Simulation summary

## boundary diffusion of Mg along the Σ5 (001) TGB in face-centered cubic Cu
DFT (PBEsol) results
remark: the same calculation in r2SCAN missed its lab check
energy of substitutional Mg relative to the lowest-energy Mg configuration there: 0.00 eV
E(Mg_Cu + V_Cu pair) − E(most stable Mg state there): 0.23 eV
relative energy of the Mg interstitial or interstitialcy, referenced to the most stable Mg state there: 0.58 eV

## Mg diffusion along the (10-11)[1-210] symmetric tilt grain boundary in hcp Ru
DFT (PBEsol) results
remark: the same calculation in r2SCAN missed its lab check
energy of substitutional Mg relative to the lowest-energy Mg configuration there: 0.00 eV
E(Mg_Ru + V_Ru pair) − E(most stable Mg state there): 1.68 eV

## Mg diffusion along the coincidence interface of Cu(111) with O-terminated α-quartz SiO₂(0001), domain-matched at 4:1 surface unit cells, 0° twist, SiO₂ carrying strains of 2.8% and 2.8%
DFT (PBEsol) results
remark: the same calculation in r2SCAN missed its lab check; an idealized interface; the defect probably lies lower away from the interface
energy of substitutional Mg relative to the lowest-energy Mg configuration there: 1.28 eV

## Mg diffusion along the coincidence interface of Cu(111) with N-terminated wurtzite AlN(000-1), domain-matched at 13:9 surface unit cells, 13.9° twist, AlN carrying strains of -2.2% and -2.2%
DFT (PBEsol) results
remark: the same calculation in r2SCAN missed its lab check; an idealized interface; the cell's two interfaces act on each other across the thin layer
energy of substitutional Mg relative to the lowest-energy Mg configuration there: 0.14 eV
E(Mg_Cu + V_Cu pair) − E(most stable Mg state there): 0.65 eV
relative energy of the Mg interstitial or interstitialcy, referenced to the most stable Mg state there: 0.00 eV